Simulation summary

r2SCAN predicts that monoclinic SrMg$_{3}$Al$_{2}$ in C2/m has a shear modulus of 23.7 GPa, a Young's modulus of 59.0 GPa, a Poisson ratio of 0.25, a density of 2.32 g/cm³, a hydrostatic bulk modulus of 38.6 GPa and a universal anisotropy index of 0.88. r2SCAN+rVV10 gives K2CeAg2Se4 in C2/m a nearest neighbours (Ag–Se) of 2.62 Å, a nearest neighbours (Ce–Se) of 2.88 Å and a nearest neighbours (K–Se) of 3.33 Å. r2SCAN+U gives trigonal AcAlPuO$_{6}$ in P312 a volume of 14.5 Å³/atom. r2SCAN gives hexagonal Sc$_{6}$FeGe$_{2}$ in P$\bar{6}$2m a states at the Fermi level of 0.38 per eV per atom.